First-principles data

GGA-PBEsol gives InSbSe2 (R-3m) a lowest ω_opt(Γ) (< 0 if imaginary) of 56.66 cm⁻¹.

MACE-MPA-0 (machine-learned potential) predicts that Mg4RhNi (I422) has a lowest ω_opt(Γ) (< 0 if imaginary) of 75.75 cm⁻¹.

MEAM (force field) gives MnFe2Ni (R-3m) a lowest ω_opt(Γ) (< 0 if imaginary) of 78.95 cm⁻¹.

PET-OMat-S (machine-learned potential) gives CsKSiH6 (F-43m) a lowest ω_opt(Γ) (< 0 if imaginary) of 74.87 cm⁻¹.

GGA-PBEsol gives K2Pb2AsSb (P3m1) a lowest ω_opt(Γ) (< 0 if imaginary) of 27.81 cm⁻¹.

GGA-PBEsol gives Ti2VSi6 (C222) a lowest ω_opt(Γ) (< 0 if imaginary) of 130.0 cm⁻¹.

GGA-PBEsol gives YCu4P2 (P42/mnm) a lowest ω_opt(Γ) (< 0 if imaginary) of 96.34 cm⁻¹.

PET-MAD-S 1.6 (machine-learned potential) predicts that Ba6Pt2Au (P-31m) has a lowest ω_opt(Γ) (< 0 if imaginary) of 29.04 cm⁻¹.